First-principles data

Crystal & Symmetry & Case & Method & Remark & Surface energy γ [J/m^2] \\
\hline
Ba$_3$IrC$_3$N$_3$(0001) surface & P6$_3$/m & t$_{film}$ = 11.4 Å & N12-SX & doubtful: it includes the strain energy of another functional's geometry & 0.5 \\
RbCrSe2 & R-3m & (11-20) surface, 5.7 Å film & PBEsol & doubtful & 0.5 \\
V$_2$MnRu$_3$(101) surface & P4/mmm & t$_{film}$ = 11.3 Å & r2SCAN & not the ground state; doubtful & 2.8 \\
Mg2Y3 & P4/mmm & (110) surface, 10.4 Å film & r2SCAN & - & 1.0 \\
NbWGe4 & C2/m & (110) surface, 6.2 Å film & PBEsol & - & 1.9 \\
CuNiO$_2$(100) surface & C2/m & t$_{film}$ = 7.2 Å & MACE-MPA-0 (machine-learned potential) & - & 0.8 \\
TaCoAl2 & P4/mmm & (110) surface, 6.0 Å film & PET-OMat-S (machine-learned potential) & - & 2.0 \\
Na$_4$UO$_5$(001) surface & I4/m & t$_{film}$ = 6.9 Å & r²SCAN+D3(BJ) & doubtful: it includes the strain energy of another functional's geometry & 0.8 \\
MgZn2SSe2 & I-4m2 & (100) surface, 4.0 Å film & SevenNet-0 (machine-learned potential) & - & 0.3 \\
Lu2Pt & Pnma & (001) surface, 12.7 Å film & r²SCAN+SOC & doubtful: it includes the strain energy of another functional's geometry & 1.2 \\
SrV3O8 & C2/m & (110) surface, 4.7 Å film & PBEsol & - & 0.4 \\
Ti2Pt3Zn & C2/m & (100) surface, 8.2 Å film & HSE12 & doubtful: it includes the strain energy of another functional's geometry & 1.9 \\
Ba2CdSb2 & Cmc21 & (100) surface, 4.9 Å film & r2SCAN & - & 0.5 \\
Cs$_2$K$_2$HgSb$_2$(11$\bar{2}$0) surface & R$\bar{3}$m & t$_{film}$ = 9.1 Å & PET-OMAD-S (machine-learned potential) & - & 0.2 \\
Sr$_2$Ca(110) surface & I4/mmm & t$_{film}$ = 14.5 Å & HSE06 & doubtful: it includes the strain energy of another functional's geometry & 0.4 \\
Cd2STe & Pmn21 & (100) surface, 10.9 Å film & HSE06 & - & 0.3 \\
Ti4RhAg & P4/mmm & (110) surface, 6.4 Å film & optB88-vdW & doubtful: it includes the strain energy of another functional's geometry & 2.3 \\
CaIrSn$_3$(100) surface & I4mm & t$_{film}$ = 4.7 Å & r2SCAN & - & 0.7 \\
perovskite YGaO$_3$(100) surface & - & t$_{film}$ = 8.3 Å & PBEsol & - & 1.4 \\
CoPt$_8$(100) surface & I4/mmm & t$_{film}$ = 16.5 Å & vdW-DF2 & doubtful: it includes the strain energy of another functional's geometry & 1.3 \\
ScTi$_5$Co$_6$(001) surface & Immm & t$_{film}$ = 6.3 Å & PBEsol & - & 2.3 \\
Sc$_3$Rh$_2$Ag(110) surface & P4/mmm & t$_{film}$ = 4.5 Å & HSE06 & doubtful: it includes the strain energy of another functional's geometry & 1.4 \\
RhPt$_2$Ge$_4$(010) surface & C2/m & t$_{film}$ = 8.4 Å & PBEsol & - & 1.4 \\
Rb$_2$YScS$_4$(11$\bar{2}$0) surface & P$\bar{3}$m1 & t$_{film}$ = 9.8 Å & PBEsol & - & 0.6 \\
HfTiNbSi$_6$(110) surface & Imm2 & t$_{film}$ = 9.1 Å & LDA & doubtful: it includes the strain energy of another functional's geometry & 1.8 \\
MgGaNO(100) surface & Pca2$_1$ & t$_{film}$ = 8.4 Å & r²SCAN+SOC & doubtful: it includes the strain energy of another functional's geometry & 1.7 \\
In3SbTe2 & Immm & (100) surface, 4.3 Å film & MACE-MPA-0 (machine-learned potential) & - & 0.2 \\
Ba$_2$IrO$_4$(100) surface & I4/mmm & t$_{film}$ = 6.0 Å & HSE06 & doubtful: it includes the strain energy of another functional's geometry & 1.1 \\
CaPb$_2$Te$_3$(10$\bar{1}$0) surface & P$\bar{3}$m1 & t$_{film}$ = 11.8 Å & HSE06 & - & 0.4 \\
ordered In$_{0.2}$Al$_{0.8}$Sb(100) surface & I$\bar{4}$m2 & t$_{film}$ = 8.8 Å & HISS+SOC & doubtful: it includes the strain energy of another functional's geometry & 0.6 \\
Hg3S2Te & Cc & (010) surface, 13.0 Å film & PET-OMAD-S (machine-learned potential) & - & 0.1 \\
BaLa$_3$(110) surface & P4/mmm & t$_{film}$ = 10.5 Å & HSE06 & doubtful: it includes the strain energy of another functional's geometry & 0.5 \\